* Cd4SbAsBr2 (space group I-4), on the lattice of Cd4SbAsI2: HSE06 hybrid DFT wavenumber of the lowest-lying optical phonon at the Brillouin zone centre (negative if imaginary) -28.56 cm^-1